With optB86b-vdW, we obtain for AlCl2F [Immm] a magnetic moment per atom of 0.0 μB per atom.